Calculated properties

We ran DFT (PBEsol) on ordered Ba0.5Sr0.5(111) surface (Fd-3m) (t_film = 11.0 Å) and found that its density of states within about 0.2 eV of the Fermi level is 1.680 states/eV per atom.
We ran HSE06 hybrid DFT on a (11-20)-oriented slab of La3Ba (around 11 angstroms thick, outermost barium swapped out for strontium) and found that its density of states within about 0.2 eV of the Fermi level is 1.275 states/eV per atom.
We ran HSE06 hybrid DFT on InAu2 (Cmc21) (remark: doubtful: it includes the strain energy of another functional's geometry) and found that its formation energy is -0.16 eV/atom.
When Ni7Zr2(001) surface (C2/m) (t_film = 11.9 Å) is calculated with r2SCAN meta-GGA, the work function is 4.89 eV.
When Al2Pd4La (I4/mmm) is calculated with M06-SX, the density of states within about 0.4 eV of the Fermi level is 0.313 states/eV per atom.
We ran HSE06 hybrid DFT on the point defect Sn_Sb in Ni2La5Sb (Fmmm) (1/4 substitution) (remark: doubtful: it includes the strain energy of another functional's geometry) and found that its substitution energy is 0.78 eV.
We ran HSE06 hybrid DFT on the point defect V_Zn^{0} (site 1 of 4) in ordered Mg0.375Cd0.125Zn0.5O (P3m1) (supercell of 48 atoms) (remark: doubtful: the step to a band edge, which was taken from another method's bands, may not hold here) and found that its computed gap between filled and empty levels is 0.000 eV.
When In2NiPt3La2(11-20) surface (P3m1) (t_film = 6.9 Å) is calculated with DFT (PBEsol), the density of states within about 0.2 eV of the Fermi level is 0.646 states/eV per atom.